| formula | space group | case | functional | remark | result |
|---|---|---|---|---|---|
| In1 Np2 Pd2 | No. 127 | (1 0 0)-oriented surface, 3.8 Å thick film | DFT-LDA | not the ground state; doubtful | electronic DOS in a window of about ±0.2 eV centered on the Fermi energy 3.876 states/eV per atom |
| Ga2 S1 Se2 | No. 109 | neutral S on the Se site (S_Se), periodic cell with 50 atoms | DD-RSH-CAM | - | computed largest Eg near the Fermi energy 3.451 eV; computed energy gap between occupied and unoccupied states 3.451 eV |